DFT results

When the reaction Ir(EtCp)* + O* → Ir* + cyclo[C(CH2CH3)(O)CHCHCHCH]* on Ir(111) is calculated with harmonic transition-state theory on RPBE//rev-vdW-DF2 (remark: the saddle is only one stage's, and another may be higher; the barrier may be too low, as DFT didn't follow the whole path; DFT didn't follow the whole path), the log10 of the forward rate constant in s⁻¹ (200 °C, per site at unit coverages) is -18.6, the log10 of the forward rate constant in s⁻¹ (300 °C, per site at unit coverages) is -13.4, the log10 of the forward rate constant in s⁻¹ (400 °C, per site at unit coverages) is -9.8 and the log10 of the backward rate constant in s⁻¹ (300 °C, per site at unit coverages) is 2.9. When *CH3CH2C(O)CHCHCHCH + *O → *CH3CHC(O)CHCHCHCH + *OH on Ni(111) is calculated with harmonic transition-state theory on RPBE//rev-vdW-DF2 (remark: the barrier may be too low, as DFT didn't follow the whole path), the log10 of the forward rate constant in s⁻¹ (200 °C, per site at unit coverages) is 5.9, the log10 of the forward rate constant in s⁻¹ (300 °C, per site at unit coverages) is 7.1 and the log10 of the forward rate constant in s⁻¹ (400 °C, per site at unit coverages) is 7.9. We ran harmonic transition-state theory on RPBE//rev-vdW-DF2 on the reaction Ru(CH2CHCHCH2)(PhEt)* → Ru(CH2CHCHCH)(PhEt)* + H* on Ru(10-11) (PhEt: ethylbenzene) (remark: the barrier may be far too high, as the path may not begin at the reactant's lowest pose) and found that its log10 of the forward rate constant in s⁻¹ (200 °C) is 6.1, its log10 of the forward rate constant in s⁻¹ (300 °C) is 7.5, its log10 of the forward rate constant in s⁻¹ (400 °C) is 8.5, its log10 of the backward rate constant in s⁻¹ (300 °C, per site at unit coverages) is 6.6 and its log10 of the reaction probability per collision from the gas (300 °C) is 0.0. We ran harmonic transition-state theory on optB88-vdW//rev-vdW-DF2 on the reaction CCCCC* → CCCC* + C* on Si-terminated C54-TiSi2(111) (remark: the same calculation in rev-vdW-DF2 missed its lab check on barriers; the surface itself rearranges; the barrier may be too low, as DFT didn't follow the whole path) and found that its log10 of the forward rate constant in s⁻¹ (200 °C) is -0.9, its log10 of the forward rate constant in s⁻¹ (300 °C) is 1.6, its log10 of the forward rate constant in s⁻¹ (400 °C) is 3.3 and its log10 of the backward rate constant in s⁻¹ (300 °C, per site at unit coverages) is 3.8. When the step Si2H6* + F* → SiH3SiH2* + HF* on the Si-terminated (112) facet of the tetragonal phase of WSi2 is calculated with harmonic transition-state theory on rev-vdW-DF2 (remark: this method missed its lab check on barriers), the log10 of the forward rate constant in s⁻¹ (200 °C, per site at unit coverages) is -7.3, the log10 of the forward rate constant in s⁻¹ (300 °C, per site at unit coverages) is -3.9, the log10 of the forward rate constant in s⁻¹ (400 °C, per site at unit coverages) is -1.5 and the log10 of the backward rate constant in s⁻¹ (300 °C, per site at unit coverages) is 3.0. We ran harmonic transition-state theory on r2SCAN+rVV10//rev-vdW-DF2 on scission of surface-bound CHOH into surface-bound CH and OH on the Al/Sc termination of Al3Sc(111) (remark: the same calculation in rev-vdW-DF2 missed its lab check on barriers) and found that its log10 of the forward rate constant in s⁻¹ (200 °C) is 8.8, its log10 of the forward rate constant in s⁻¹ (300 °C) is 9.6, its log10 of the forward rate constant in s⁻¹ (400 °C) is 10.2 and its log10 of the backward rate constant in s⁻¹ (300 °C, per site at unit coverages) is -4.7. When the reaction Ru(tmm)(CO)3* → Ru(CO)3* + tmm* on Al-terminated RuAl(100) (tmm: trimethylenemethane) is calculated with harmonic transition-state theory on r2SCAN+rVV10//rev-vdW-DF2 (remark: the same calculation in rev-vdW-DF2 missed its lab check on barriers; DFT didn't follow the whole path), the log10 of the forward rate constant in s⁻¹ (200 °C) is 9.4, the log10 of the forward rate constant in s⁻¹ (300 °C) is 10.0, the log10 of the forward rate constant in s⁻¹ (400 °C) is 10.5, the log10 of the backward rate constant in s⁻¹ (300 °C, per site at unit coverages) is -14.4 and the log10 of the reaction probability per collision from the gas (300 °C) is 0.0. We ran harmonic transition-state theory on r2SCAN+rVV10//rev-vdW-DF2 on the reaction Mo(CH2CHCH2)Cp(CO)2* → Mo(CH2CHCH2)Cp(CO)* + CO* on Mo(110) precovered with 4.6 O per nm² (1.75 nm² cell) (remark: the same calculation in rev-vdW-DF2 missed its lab check on clean surfaces' barriers; may be too fast, as any rise to the separated fragments isn't counted) and found that its log10 of the forward rate constant in s⁻¹ (200 °C) is 9.7, its log10 of the forward rate constant in s⁻¹ (300 °C) is 10.2, its log10 of the forward rate constant in s⁻¹ (400 °C) is 10.7 and its log10 of the reaction probability per collision from the gas (300 °C, if the layer doesn't block it) is 0.0. We ran harmonic transition-state theory on optB88-vdW//rev-vdW-DF2 on SiH2I2(a) → SiH2I(a) + I(a) on the Cu(111) facet (remark: the same calculation in rev-vdW-DF2 missed its lab check on barriers; an adsorbate has partly split; it probably has a faster way to split) and found that its log10 of the forward rate constant in s⁻¹ (200 °C) is 12.1, its log10 of the forward rate constant in s⁻¹ (300 °C) is 12.2 and its log10 of the forward rate constant in s⁻¹ (400 °C) is 12.2. When surface decomposition of AlH2F* to AlH2* + F* on the Al termination of Al3Ti(110) is calculated with harmonic transition-state theory on r2SCAN+rVV10//rev-vdW-DF2 (remark: the same calculation in rev-vdW-DF2 missed its lab check on barriers), the log10 of the forward rate constant in s⁻¹ (200 °C) is 6.4, the log10 of the forward rate constant in s⁻¹ (300 °C) is 7.6, the log10 of the forward rate constant in s⁻¹ (400 °C) is 8.4, the log10 of the backward rate constant in s⁻¹ (300 °C, per site at unit coverages) is 11.0 and the log10 of the reaction probability per collision from the gas (300 °C) is 0.0. When the conversion of cyclo[CH2CH2CH2CH2CH2CH]* to cyclo[CH2CH2CH2CH2CHCH]* + H* over Si-terminated t-MoSi2(112) (t = tetragonal) is calculated with harmonic transition-state theory on r2SCAN+rVV10//rev-vdW-DF2 (remark: the same calculation in rev-vdW-DF2 missed its lab check on barriers), the log10 of the forward rate constant in s⁻¹ (200 °C) is -5.0, the log10 of the forward rate constant in s⁻¹ (300 °C) is -1.7, the log10 of the forward rate constant in s⁻¹ (400 °C) is 0.5 and the log10 of the backward rate constant in s⁻¹ (300 °C, per site at unit coverages) is -0.3. When the reaction Ni(Cp)* → Ni(cyclo[CCHCHCHCH])* + H* on Al/Ni-terminated NiAl(110) precovered with 1.8 Ni(Cp) per nm² (1.64 nm² cell) is calculated with harmonic transition-state theory on r2SCAN+rVV10//rev-vdW-DF2 (remark: the same calculation in rev-vdW-DF2 missed its lab check on clean surfaces' barriers), the log10 of the forward rate constant in s⁻¹ (200 °C) is -4.4, the log10 of the forward rate constant in s⁻¹ (300 °C) is -1.4, the log10 of the forward rate constant in s⁻¹ (400 °C) is 0.8 and the log10 of the backward rate constant in s⁻¹ (300 °C, per site at unit coverages) is 4.1. We ran harmonic transition-state theory on RPBE//rev-vdW-DF2 on the reaction cyclo[CH(SiH3)CHCHCHCH]* → cyclo[CH(SiH2)CHCHCHCH]* + H* on Si-terminated TiSi(210) (axes b < c < a) and found that its log10 of the forward rate constant in s⁻¹ (200 °C) is 9.9, its log10 of the forward rate constant in s⁻¹ (300 °C) is 10.5, its log10 of the forward rate constant in s⁻¹ (400 °C) is 10.9, its log10 of the backward rate constant in s⁻¹ (300 °C, per site at unit coverages) is 10.1 and its log10 of the reaction probability per collision from the gas (300 °C) is -5.4. We ran harmonic transition-state theory on optB88-vdW//rev-vdW-DF2 on SiClF(ads) → SiF(ads) + Cl(ads) on Si-terminated IrSi(011) (axes b < a < c) (remark: the same calculation in rev-vdW-DF2 missed its lab check on barriers) and found that its log10 of the forward rate constant in s⁻¹ (200 °C) is 8.1, its log10 of the forward rate constant in s⁻¹ (300 °C) is 8.9, its log10 of the forward rate constant in s⁻¹ (400 °C) is 9.5 and its log10 of the backward rate constant in s⁻¹ (300 °C, per site at unit coverages) is 9.4. We ran harmonic transition-state theory on optB88-vdW//rev-vdW-DF2 on CH3N(CH)CHCH(O)N(CH3)CH3(a) → CH3N(C)CHCH(O)N(CH3)CH3(a) + H(a) on the Co(0001) facet (remark: the same calculation in rev-vdW-DF2 missed its lab check on barriers) and found that its log10 of the forward rate constant in s⁻¹ (200 °C) is 9.3, its log10 of the forward rate constant in s⁻¹ (300 °C) is 10.1, its log10 of the forward rate constant in s⁻¹ (400 °C) is 10.6 and its log10 of the backward rate constant in s⁻¹ (300 °C, per site at unit coverages) is 7.8. When cyclo[CH2CH2CH2CH2CHCH]* → cyclo[CH2CH2CH2CHCHCH]* + H* on N/Ti-terminated TiN(100) is calculated with harmonic transition-state theory on rev-vdW-DF2 (remark: this method missed its lab check on barriers), the log10 of the forward rate constant in s⁻¹ (200 °C) is 0.5, the log10 of the forward rate constant in s⁻¹ (300 °C) is 2.5, the log10 of the forward rate constant in s⁻¹ (400 °C) is 3.9, the log10 of the backward rate constant in s⁻¹ (300 °C, per site at unit coverages) is 7.0 and the log10 of the reaction probability per collision from the gas (300 °C) is -8.4. When the bond-breaking step that turns adsorbed AlHCl2 into adsorbed AlCl2 plus hydrogen adatom on Al/Ir-terminated IrAl(110) is calculated with harmonic transition-state theory on RPBE//rev-vdW-DF2 (remark: a bond is so stretched that an adsorbate may be little more than its pieces), the log10 of the forward rate constant in s⁻¹ (200 °C) is 11.8, the log10 of the forward rate constant in s⁻¹ (300 °C) is 12.1 and the log10 of the forward rate constant in s⁻¹ (400 °C) is 12.2. When the reaction SiCl3N(CH3)2* → SiCl2N(CH3)2* + Cl* on Co/Si-terminated CoSi(100) is calculated with harmonic transition-state theory on r2SCAN+rVV10//rev-vdW-DF2 (remark: the same calculation in rev-vdW-DF2 missed its lab check on barriers; an adsorbed state has a lower form, perhaps behind a barrier; DFT didn't follow the whole path; the slab's lower magnetic state isn't used), the log10 of the forward rate constant in s⁻¹ (200 °C) is 8.4, the log10 of the forward rate constant in s⁻¹ (300 °C) is 8.9 and the log10 of the forward rate constant in s⁻¹ (400 °C) is 9.2. When the reaction CHNH2* → CHNH* + H* on Ru/Si-terminated CsCl-type RuSi(110) is calculated with harmonic transition-state theory on optB88-vdW//rev-vdW-DF2 (remark: the same calculation in rev-vdW-DF2 missed its lab check on barriers), the log10 of the forward rate constant in s⁻¹ (200 °C) is 2.5, the log10 of the forward rate constant in s⁻¹ (300 °C) is 4.3, the log10 of the forward rate constant in s⁻¹ (400 °C) is 5.6 and the log10 of the backward rate constant in s⁻¹ (300 °C, per site at unit coverages) is 4.8. When CCHCHC(a) → CCHCC(a) + H(a) on the Rh(211) facet is calculated with harmonic transition-state theory on optB88-vdW//rev-vdW-DF2 (remark: the same calculation in rev-vdW-DF2 missed its lab check on barriers), the log10 of the forward rate constant in s⁻¹ (200 °C) is 1.6, the log10 of the forward rate constant in s⁻¹ (300 °C) is 3.7, the log10 of the forward rate constant in s⁻¹ (400 °C) is 5.2 and the log10 of the backward rate constant in s⁻¹ (300 °C, per site at unit coverages) is 7.7. We ran harmonic transition-state theory on RPBE//rev-vdW-DF2 on the reaction Ni(dmap)* → Ni* + dmap* on Si-terminated NiSi2(111) (dmap: 1-dimethylamino-2-propoxide) (remark: no saddle was found on the path) and found that its log10 of the forward rate constant in s⁻¹ (200 °C) is 10.8, its log10 of the forward rate constant in s⁻¹ (300 °C) is 11.3, its log10 of the forward rate constant in s⁻¹ (400 °C) is 11.6 and its log10 of the backward rate constant in s⁻¹ (300 °C, per site at unit coverages) is 13.1. When the reaction CH3NCH2* → CH3NCH* + H* on Si-terminated ZrSi2(021) (axes c < a < b) is calculated with harmonic transition-state theory on rev-vdW-DF2 (remark: this method missed its lab check on barriers), the log10 of the forward rate constant in s⁻¹ (200 °C) is 7.1, the log10 of the forward rate constant in s⁻¹ (300 °C) is 8.2, the log10 of the forward rate constant in s⁻¹ (400 °C) is 9.0, the log10 of the backward rate constant in s⁻¹ (300 °C, per site at unit coverages) is 3.8 and the log10 of the reaction probability per collision from the gas (300 °C) is 0.0. When the reaction TaCp(CO)3* → Ta(CO)3* + (Cp)* on Si-terminated TaSi2(10-12) is calculated with harmonic transition-state theory on rev-vdW-DF2 (remark: this method missed its lab check on barriers; the surface itself rearranges; the barrier may be far too high, as the path may not begin at the reactant's lowest pose; no saddle was found on the path), the log10 of the forward rate constant in s⁻¹ (200 °C) is -2.0, the log10 of the forward rate constant in s⁻¹ (300 °C) is 0.9, the log10 of the forward rate constant in s⁻¹ (400 °C) is 3.0 and the log10 of the backward rate constant in s⁻¹ (300 °C, per site at unit coverages) is 3.3. We ran harmonic transition-state theory on RPBE//rev-vdW-DF2 on the reaction CH2NH2* → CHNH2* + H* on Si-terminated CoSi2(111) and found that its log10 of the forward rate constant in s⁻¹ (200 °C) is 10.7, its log10 of the forward rate constant in s⁻¹ (300 °C) is 11.4, its log10 of the forward rate constant in s⁻¹ (400 °C) is 11.8 and its log10 of the backward rate constant in s⁻¹ (300 °C, per site at unit coverages) is 11.4.